Calculated properties

amorphous Ga-Zn oxide (Ga:Zn = 1:1), H atom (neighbours Ga at 1.61 Å (which has 3 O), Zn at 1.67 Å (3 O); nearest O at 2.42 and 2.56 Å) at an O vacancy holding one H (charge +1; as H on metal; the missing O was bonded to 2 Ga and 1 Zn; nearest metals Ga at 1.5 Å, Ga at 2.1 Å, Zn at 2.3 Å, Ga at 3.3 Å and Ga at 3.4 Å); r²SCAN (remark: such values missed their lab check, which had only other elements; a learned potential made the glass); quadrupolar coupling C_Q(²H): 0.078 MHz; quadrupole asymmetry parameter η: 0.45